With r²SCAN+SOC, we obtain for ZrOsAs (10-10) (space group P-62m) (thickness t = 22.7 Å) a calculated band gap of 0.00 eV. Experimentally, bulk ZrOsAs (C22 (Fe2P type), P-62m) has a band gap of 0 eV (a metal, no gap).
Calculations on La3Fe2B2N3 (space group I4/mmm) with OFR2 yield a calculated band gap of 0.00 eV.
Calculations on YSnSbO6 (space group P-31m) with B1WC yield a calculated band gap of 3.43 eV.
With HSE06, we obtain for Mg2Hg4Se5S (space group P1) a calculated band gap of 0.95 eV.
With LDA, we obtain for Li6TaBiO8 (space group Fmm2) a calculated band gap of 2.14 eV.
With HSE06, we obtain for VNbO4 (010) (space group Pbcn) (thickness t = 17.2 Å) (remark: doubtful: the cells may differ in a second way, such as a distortion that only some of them made, so their differences needn't come from the stated change) a calculated band gap of 1.60 eV.
With AM05, we obtain for Zr6C3N (space group C2) a calculated band gap of 0.00 eV.
Calculations on the (110) surface of Cs2Ga2As2O (space group C2/m) (3.8 Å film) with HSE06 yield a calculated band gap of 2.00 eV.